First-principles data

r2SCAN predicts that the (100) face of SrPdSi (P213) has a work function φ of 3.23 eV.
r²SCAN+rVV10 predicts that Sr2RuSi (R3m) has a shear modulus of elasticity of 11 GPa and a Young's modulus of 30 GPa.
r2SCAN gives Tl2Si4O9 (P63/m) an E_form of -2.56 eV atom⁻¹.
r²SCAN+rVV10 gives CuIn2AsSe2 (I-4m2) a shear modulus of elasticity of 24 GPa and a Young's modulus of 65 GPa.
r2SCAN predicts that SrYSc4Ga2Si2S2 (Cmcm) has a bulk modulus of 76 GPa.
HSE06 with spin-orbit coupling gives monoclinic indium monoselenide (C2/m) an Eg,dir − Eg (HSE06+SOC) of 0.29 eV and a HSE06 energy gap without minus with spin-orbit interaction of 0.01 eV.
r²SCAN+rVV10 predicts that Rb4KCuO3 (Immm) has a shear modulus of elasticity of 8.4 GPa and a Young's modulus of 23.2 GPa.
r²SCAN+rVV10 gives Ba2TeCl2 (I4/mmm) a bulk modulus of 30 GPa.